Calculated properties

1. antipolar ZrO2, orthorhombic, SG 61 (Pbca), lattice-matched to the polar phase's (101) plane under 0% biaxial strain, in its own preferred orientation by energy: HSE06 on r2SCAN+rVV10 geometries (remark: not checked against measurements) calculated band gap 5.45 eV
2. zinc blende GaN co-doped with 4.17% Be and 4.17% Sn on the cation sites, 0 GPa, Ga44Be2Sn2N48 quasirandom supercell, single configuration: DFT-r2SCAN (remark: the same calculation in HSE06 missed its lab check) calculated band gap (counting any defect levels) 1.92 eV
3. layered hexagonal Al0.75Sc0.25N held planar, containing substitutional oxygen on 6.25% of anion sites compensated by vacancies on 2.08% of cation sites, on a wurtzite-phase (0001) template at 0% epitaxial strain, single quasirandom Al35Sc12N45O3 supercell: r2SCAN+rVV10 (remark: the same calculation in HSE06 missed its lab check) calculated band gap (counting any defect levels) 2.26 eV
4. silicon-doped tetragonal-phase Hf0.25Zr0.75O2 (P42/nmc), doping level 3.12% of cation sites, 0 GPa, Zr24Hf7SiO64 quasirandom supercell, single configuration: HSE06 on r2SCAN+rVV10 geometries (remark: not checked against measurements) calculated band gap (counting any defect levels) 5.81 eV
5. bilayer of SnSSe (S-Sn-Se from the bottom) on SnS2 in AbC BaC stacking, stacking written from the bottom layer up, anion sites capitalized, lattice mismatch fully accommodated by strain: optB86b-vdW (remark: not checked against measurements) calculated band gap 0.77 eV
6. monoclinic Hf0.5Zr0.5O2, space group P21/c, with Sc on 9.38% and V on 9.38% of cation sites, 0 GPa, Hf13Zr13Sc3V3O64 quasirandom supercell, single configuration: DFT-HSE06 (remark: not checked against measurements) calculated band gap (counting any defect levels) 3.62 eV
7. cation-deficient wurtzite AlN with 2.08% of cation sites vacant to compensate Hf on 6.25% of cation sites, (0001) layer under equibiaxial strain of +2%, one Al44Hf3N48 special quasi-random cell, domain-wall-free polarity inversion through the h-BN-like layered structure: HSE06 on r2SCAN+rVV10 geometries calculated band gap (at the transition state) 3.98 eV
8. polar Pca2₁ ZrO2 containing Mg on 6.25% of cation sites together with compensating O-site vacancies on 3.12% of O sites, (001) film, +2% biaxial strain, Zr30Mg2O62 SQS cell, homogeneous polarization switching via the tetragonal phase: HSE06 on r2SCAN+rVV10 geometries (remark: the tetragonal structure is distorted) calculated band gap (at the transition state) 5.49 eV